Calculated properties

According to r2SCAN+rVV10, P6₃/mmc YSF(0001)/Fd-3m Si(110), lattice match 2 has a W_sep of 0.762 J m-2, a minimum distance across the interface d_min of 1.63 Å and an interface dipole Δ of -0.248 eV.

According to r2SCAN+rVV10, I4/mcm Co2B(101) on P63/mmc Re(0001) has a W_sep of 5.25 J m-2, a minimum distance across the interface d_min of 2.21 Å and a V_CPD of -0.474 eV.